{"formula": "Cs₃As₄P₃", "sg": "R3", "xc": "r2SCAN+rVV10", "volume [Å³/atom]": 37.2}
{"formula": "LaSnSbO₆", "sg": "P312", "xc": "r2SCAN", "volume [Å³/atom]": 14.3}